[HSE06+TS (on r2SCAN+rVV10's structures)] triclinic IrNb9Se20 [P-1], scheme: MBD-FI, parts: layers: HSE06+TS exfoliation energy = 32.2 meV/Å^2
[r²SCAN] triclinic PdHf7Zr8O32 [P1]: magnetic moment = 0.00 μB per atom
[HSE06+D3] Mg2Ga2Se2S3 [P-3m1]: calculated minimum direct band gap = 2.71 eV, calculated electronic band gap E_g with SOC included = 2.66 eV, ρ = 3.98 g/cm³, ΔE vs. competing phases = 4 meV per atom
[r2SCAN+rVV10] tetragonal BaGaAlTe4 [P4/nbm]: magnetic moment = 0.00 μB per atom
[r2SCAN+rVV10] GeAsSe [Pnna]: bulk elastic modulus = 28 GPa
[GGA-PBEsol] rhombohedral Y16Hf15AsO56 [R-3m] (remark: the magnetic order is undecided): largest atom-resolved magnetic moment = 0.17 μ_B, volume magnetization μ_0M = 0.01 T
[r²SCAN] rhombohedral Fe5Co4Ge [R-3m]: ρ = 8.54 g/cm³, ΔE vs. competing phases = 8 meV per atom, cohesive energy E_c = 4.78 eV per atom, total DOS at the Fermi energy = 0.23 per eV per atom
[r2SCAN+rVV10] rhombohedral Y6UO12 [R-3]: formation energy = -3.88 eV per atom
[r²SCAN] rhombohedral Zr2Ni3Al5 [R3m]: formation energy = -0.64 eV per atom
[r²SCAN] rhombohedral Gd3InO6 [R-3], point defect V_{O}⁰, under oxygen-rich conditions: defect formation energy = 5.51 eV
[HSEsol] tetragonal PbZn15Be16Se32 [I-4]: calculated band gap = 2.18 eV
[r2SCAN+rVV10] tetragonal La5PSe4 [I4/mmm]: elongation of the Wulff shape = 1, equilibrium morphology flatness = 1.17, proportion of the equilibrium particle surface occupied by the dominant facet type = 63 %, average surface energy γ_avg of the Wulff particle = 0.72 J/m2, formation energy of a 5 nm nanoparticle = -2.024 eV per atom, contribution of {001} to the surface area of the equilibrium crystal shape (ECS) = 36.9 %
[r2SCAN+rVV10] cubic ordered Sc0.75Ga0.25N [Pm-3m]: magnetic moment = 0.00 μB per atom
[HSE] orthorhombic Sr2La2O5 [Cmce]: calculated minimum direct band gap = 4.95 eV
[harmonic phonons (r2SCAN, with PBEsol+U's Born charges)] orthorhombic Y2CrSbO7 [Imma]: lowest zone-center optical phonon frequency from r2SCAN (imaginary modes shown as negative) = 45 cm⁻¹, r2SCAN maximum zone-center phonon frequency without the nonanalytic correction = 791 cm⁻¹, lowest wavenumber of the cell-doubling phonons calculated with r2SCAN (negative if imaginary) = 51 cm⁻¹, r2SCAN most negative phonon frequency (0 if no imaginary modes) = 0 cm⁻¹, maximum phonon wavenumber at the r2SCAN level = 802 cm⁻¹, average phonon frequency (r2SCAN) = 371 cm⁻¹
[r²SCAN] triclinic Y11TcF36 [P1] (remark: the magnetic order is undecided): magnetic moment = 0.08 μB per atom